1. BaGe6N8 (Imm2), no spin: DFT (r2SCAN) volumetric mass density 5.48 g/cm3, cohesive energy (E_coh) 4.60 eV atom⁻¹
2. Ag5Cr2F12 (C2/m): DFT (r2SCAN) volumetric mass density 5.32 g/cm3, energy above the convex hull of competing phases 53 meV atom⁻¹, cohesive energy (E_coh) 3.66 eV atom⁻¹
3. Dy2MnO6Tc (P21/c): r2SCAN+U volumetric mass density 8.02 g/cm3, energy above the convex hull of competing phases -8 meV atom⁻¹
4. GaNaTe2 (I4/mcm): r2SCAN+rVV10 volumetric mass density 5.10 g/cm3, energy above the convex hull of competing phases -3 meV atom⁻¹, cohesive energy (E_coh) 3.00 eV atom⁻¹